DFT results

Ti2MnFePt4 (Cmmm) by PBEsol => energy of mixing from TiFePt2 and TiMnPt2 in the I4/mmm structure 0.786 meV/atom, Poisson's ratio (Hill average) 0.285, longitudinal speed of sound in a polycrystal 5.060 km/s, transverse speed of sound in a polycrystal 2.775 km/s, elastic Debye temperature 380.6 K